Calculated properties

EAM (force field) run on CoPt2Cu (Pmmm), (110) surface, 6.5 Å film finished: surface energy γ = 2.40 J/m2
PET-MAD-S 1.6 (machine-learned potential) run on Cd2ZnS2Se (Imm2), (010) surface, 6.1 Å film finished: surface energy γ = 0.51 J/m2
DFT (PBE) run on zircon-type CaCrO₄, (110)-oriented surface, 5.2-Å-thick slab (remark: doubtful) finished: surface energy γ = 0.38 J/m2
DFT (PBE) run on tetragonal ordered Hf₀.₅Ti₀.₅N (P4/mmm), (110)-oriented surface, 6.6-Å-thick slab (remark: doubtful: it includes the strain energy of another functional's geometry) finished: surface energy γ = 1.33 J/m2
DFT (PBEsol) run on HfZr2CN2 (P-3m1), (10-10) surface, 5.6 Å film finished: surface energy γ = 3.00 J/m2
DFT (PBEsol) run on monoclinic ordered NiGe₀.₅Si₀.₅ (P2₁), (100)-oriented surface, 9.2-Å-thick slab finished: surface energy γ = 0.77 J/m2
rigid-ion Morse (force field) run on 2H-ScCuO2 (P63/mmc), (11-20) surface, 6.4 Å film finished: surface energy γ = 1.13 J/m2
rVV10 run on orthorhombic LiBi₂ intermetallic (Cmcm), (010)-oriented surface, 22.9-Å-thick slab (remark: doubtful: it includes the strain energy of another functional's geometry) finished: surface energy γ = 0.42 J/m2
DFT (PBE) run on TiTaSi4 (Amm2), (010) surface, 3.5 Å film (remark: doubtful: it includes the strain energy of another functional's geometry) finished: surface energy γ = 2.02 J/m2
DFT (PBE) run on rhombohedral LaAuO₂ (lanthanum gold oxide) (R3̄m), (112̄0)-oriented surface, 3.9-Å-thick slab finished: surface energy γ = 0.54 J/m2
MACE-MPA-0 (machine-learned potential) run on TiTaGe2Si2 (F222), (110) surface, 6.3 Å film finished: surface energy γ = 1.68 J/m2
DFT (PBEsol) run on monoclinic KY₂AgO₄ (potassium yttrium silver oxide) (C2/m), (010)-oriented surface, 5.1-Å-thick slab finished: surface energy γ = 1.31 J/m2